Calculated properties

Formula; System; Theory; Remark; Result
amorphous mixed oxide of indium, gallium and zinc in the atomic proportions 1:1:4; "Ga atom (bonded to 4 O; 3.94 Å from the defect) at an O vacancy (charge +2; the missing O was bonded to 1 In, 1 Ga and 1 Zn; nearest metals In at 2.2 Å, Zn at 2.3 Å, Ga at 2.8 Å, Zn at 3.1 Å and Zn at 3.4 Å)"; HSE06 on r2SCAN geometries; "such values missed their lab check; a learned potential made the glass"; C_Q(⁷¹Ga) -19.0 MHz
amorphous mixed oxide of indium, gallium and zinc in the atomic proportions 2:2:1; Ga atom (bonded to 5 O at 1.87 to 2.08 Å), quenched sample no. 1, free of defects; LAK on r2SCAN geometries; "such values missed their lab check; a learned potential made the glass"; C_Q(⁷¹Ga) 12.2 MHz
amorphous mixed oxide of indium, gallium and zinc in the atomic proportions 1:3:2; Ga atom (bonded to 5 O at 1.83 to 2.06 Å), quenched sample no. 5, free of defects; HSE06 on r2SCAN geometries; "such values missed their lab check; a learned potential made the glass; the sign means little, as η is near 1"; C_Q(⁷¹Ga) 9.4 MHz
amorphous Ga2O3 (a-Ga2O3); "Ga atom (bonded to 5 O; to 4 O without the defect; 2.97 Å from the defect) at interstitial H (charge -1; as a hydroxyl; nearest metals Ga at 2.5 Å, Ga at 2.5 Å, Ga at 2.8 Å, Ga at 3.0 Å and Ga at 3.0 Å)"; LAK on r2SCAN geometries; "such values missed their lab check; a learned potential made the glass; metals trap two of the electrons, and in HSE06 such forms are almost never as stable as charge +1; includes a lasting rearrangement of the glass; the sign means little, as η is near 1"; C_Q(⁷¹Ga) -18.1 MHz
InGaZnO4 in a low-density amorphous state at 5.24 g/cm³; "Ga atom (bonded to 4 O; 2.46 Å from the defect) at interstitial H (charge -1; as a hydroxyl; nearest metals Ga at 2.5 Å, Zn at 2.5 Å, In at 2.7 Å, Zn at 3.0 Å and In at 3.1 Å)"; LAK on r2SCAN geometries; "such values missed their lab check; a learned potential made the glass; it may ionize in a larger cell; metals trap two of the electrons, and in HSE06 such forms are almost never as stable as charge +1; includes a lasting rearrangement of the glass"; C_Q(⁷¹Ga) -12.9 MHz
amorphous In-Ga-Zn oxide (In:Ga:Zn = 3:1:1); "Ga atom (bonded to 4 O; 3.45 Å from the defect) at interstitial H (charge -1; as H on metal; nearest metals Zn at 1.7 Å, In at 1.9 Å, Zn at 2.5 Å, Ga at 3.0 Å and In at 3.1 Å)"; HSE06 on r2SCAN geometries; "such values missed their lab check; a learned potential made the glass; usually not the lowest form at this charge"; C_Q(⁷¹Ga) 16.7 MHz
amorphous In-Ga oxide (In:Ga = 1:2); "Ga atom (bonded to 4 O; 2.63 Å from the defect) at an O vacancy holding two H (charge 0; as two H on metals; the missing O was bonded to 1 In and 2 Ga; nearest metals Ga at 1.9 Å, In at 2.4 Å, In at 3.1 Å, Ga at 3.3 Å and Ga at 3.4 Å)"; HSE06 on r2SCAN geometries; "such values missed their lab check; a learned potential made the glass; includes a lasting rearrangement of the glass"; C_Q(⁷¹Ga) -11.1 MHz
amorphous mixed oxide of indium, gallium and zinc in the atomic proportions 1:1:2; "Ga atom (bonded to 4 O; 3.62 Å from the defect) at an O vacancy holding two H (charge +2; as one H on metal and a hydroxyl; the missing O was bonded to 1 In and 3 Zn; nearest metals Zn at 2.0 Å, Zn at 2.0 Å, In at 2.1 Å, Zn at 2.4 Å and Zn at 3.6 Å)"; HSE06 on r2SCAN geometries; "such values missed their lab check; a learned potential made the glass; the sign means little, as η is near 1"; C_Q(⁷¹Ga) -18.6 MHz
amorphous ternary oxide containing gallium and zinc in a mole ratio of 5 to 1; Ga atom (bonded to 4 O at 1.84 to 1.87 Å) (the lower in coupling of 2 such), quenched sample no. 2, free of defects; r2SCAN with semicore states; "such values missed their lab check; a learned potential made the glass; the sign means little, as η is near 1"; C_Q(⁷¹Ga) -12.5 MHz
amorphous mixed oxide of indium, gallium and zinc in the atomic proportions 2:1:1; Ga atom (bonded to 4 O at 1.81 to 1.92 Å) (the higher in coupling of 2 such), quenched sample no. 5, free of defects; DFT (r2SCAN); "such values missed their lab check; a learned potential made the glass"; "C_Q(⁷¹Ga) 14.8 MHz; asymmetry ηQ of the quadrupole coupling tensor 0.77"
amorphous In-Ga-Zn oxide (In:Ga:Zn = 1:3:6); "Ga atom (bonded to 4 O; 3.85 Å from the defect) at an O vacancy (charge +2; the missing O was bonded to 1 Ga and 3 Zn; nearest metals Zn at 2.2 Å, Ga at 2.5 Å, Zn at 2.6 Å, Zn at 2.7 Å and Zn at 3.4 Å)"; HSE06 on r2SCAN geometries; "such values missed their lab check; a learned potential made the glass"; C_Q(⁷¹Ga) 11.8 MHz
amorphous mixed oxide of indium, gallium and zinc in the atomic proportions 1:2:1; Ga atom (bonded to 4 O at 1.84 to 1.90 Å), quenched sample no. 3, free of defects; LAK on r2SCAN geometries; "such values missed their lab check; a learned potential made the glass"; C_Q(⁷¹Ga) 18.8 MHz
amorphous mixed oxide of indium, gallium and zinc in the atomic proportions 5:1:3; "Ga atom (bonded to 4 O; 2.73 Å from the defect) at an O vacancy holding two H (charge 0; as two H on metals; the missing O was bonded to 2 In and 1 Zn; nearest metals In at 2.1 Å, In at 2.1 Å, Zn at 2.2 Å, In at 3.2 Å and Zn at 3.2 Å)"; HSE06 on r2SCAN geometries; "such values missed their lab check; a learned potential made the glass"; C_Q(⁷¹Ga) 15.6 MHz
amorphous In-Ga-Zn oxide (In:Ga:Zn = 3:2:1); "Ga atom (bonded to 5 O; 3.93 Å from the defect) at an O vacancy (charge +2; the missing O was bonded to 4 In; nearest metals In at 2.4 Å, In at 2.6 Å, In at 2.6 Å, In at 2.7 Å and Ga at 3.8 Å)"; LAK on r2SCAN geometries; "such values missed their lab check; a learned potential made the glass"; C_Q(⁷¹Ga) -6.4 MHz
amorphous In-Ga oxide (In:Ga = 2:1); "Ga atom (bonded to 5 O; 3.75 Å from the defect) at an O vacancy holding one H (charge -1; as H on metal; the missing O was bonded to 2 In and 1 Ga; nearest metals In at 1.4 Å, In at 1.9 Å, Ga at 2.2 Å, In at 3.4 Å and In at 3.4 Å)"; HSE06 on r2SCAN geometries; "such values missed their lab check; a learned potential made the glass; metals trap two of the electrons, and in HSE06 such forms are almost never as stable as charge +1"; C_Q(⁷¹Ga) 27.9 MHz
amorphous ternary oxide containing indium and gallium in a mole ratio of 1 to 1; "Ga atom (bonded to 4 O; 2.51 Å from the defect) at interstitial H (charge -1; as H on metal; nearest metals Ga at 1.6 Å, Ga at 2.5 Å, Ga at 2.5 Å, In at 2.9 Å and Ga at 3.2 Å)"; HSE06 on r2SCAN geometries; "such values missed their lab check; a learned potential made the glass; usually not the lowest form at this charge"; C_Q(⁷¹Ga) -24.4 MHz
amorphous ternary oxide containing gallium and zinc in a mole ratio of 1 to 1; "Ga atom (bonded to 4 O; 3.16 Å from the defect) at an O vacancy (charge +2; the missing O was bonded to 2 Ga and 1 Zn; nearest metals Ga at 1.9 Å, Ga at 2.0 Å, Zn at 2.2 Å, Zn at 3.1 Å and Ga at 3.2 Å)"; LAK on r2SCAN geometries; "such values missed their lab check; a learned potential made the glass"; C_Q(⁷¹Ga) -14.1 MHz
amorphous ternary oxide containing indium and gallium in a mole ratio of 1 to 5; "Ga atom (bonded to 4 O; to 5 O without the defect; 2.69 Å from the defect) at interstitial H (charge -1; as a hydroxyl; nearest metals Ga at 2.4 Å, Ga at 2.7 Å, In at 2.7 Å, Ga at 2.9 Å and Ga at 3.6 Å)"; LAK on r2SCAN geometries; "such values missed their lab check; a learned potential made the glass; metals trap two of the electrons, and in HSE06 such forms are almost never as stable as charge +1; includes a lasting rearrangement of the glass"; C_Q(⁷¹Ga) -23.4 MHz
amorphous mixed oxide of indium, gallium and zinc in the atomic proportions 1:4:1; "Ga atom (bonded to 4 O; 3.35 Å from the defect) at an O vacancy holding two H (charge +2; as one H on metal and a hydroxyl; the missing O was bonded to 1 In and 2 Ga; nearest metals Ga at 1.6 Å, Ga at 2.0 Å, In at 2.6 Å, Ga at 3.2 Å and Ga at 3.3 Å)"; DFT (r2SCAN); "such values missed their lab check; a learned potential made the glass"; "C_Q(⁷¹Ga) -7.4 MHz; asymmetry ηQ of the quadrupole coupling tensor 0.61"
amorphous mixed oxide of indium, gallium and zinc in the atomic proportions 4:2:3; Ga atom (bonded to 4 O at 1.81 to 1.87 Å) (the higher in coupling of 2 such), quenched sample no. 1, free of defects; r2SCAN with semicore states; "such values missed their lab check; a learned potential made the glass"; C_Q(⁷¹Ga) 13.8 MHz